{"formula": "a single Pt adatom on Rh(111) under 1.5% of biaxial tension", "xc": "DFT-PBEsol", "nearest Rh neighbor distance in the transition-state geometry of the most favorable hop [angstrom]": 2.46, "h_TS of the easiest hop (zero at the clean surface's outermost atom) [angstrom]": 1.96, "Bader charge at the saddle point of the lowest-barrier hop [e]": -0.23, "absolute value of the Hirshfeld-projected spin moment on the adatom, easiest-hop TS [Bohr magnetons]": 0.00}